{"formula": "BiAgPd3", "sg": "P21/m", "xc": "DFT (r2SCAN)", "volume [Å³ per atom]": 17}
{"formula": "Ga3Pd12Nb", "sg": "P4/mmm", "xc": "DFT (r2SCAN)", "volume [Å³ per atom]": 15}
{"formula": "HgSn2Br6", "sg": "C2/m", "xc": "r²SCAN+rVV10", "volume [Å³ per atom]": 31}
{"formula": "Ru3ZrSc2Ge3", "sg": "Amm2", "xc": "DFT (r2SCAN)", "volume [Å³ per atom]": 16}
{"formula": "C11H13CrNO5S", "sg": "P-1", "xc": "r²SCAN+rVV10", "volume [Å³ per atom]": 10}
{"formula": "Au2Cs6OCl2", "sg": "C2/m", "xc": "r²SCAN+rVV10", "volume [Å³ per atom]": 43}
{"formula": "AuLaSr", "sg": "Cmcm", "xc": "DFT (r2SCAN)", "volume [Å³ per atom]": 32}
{"formula": "Be8RhTa3", "sg": "P3m1", "xc": "DFT (r2SCAN)", "volume [Å³ per atom]": 11}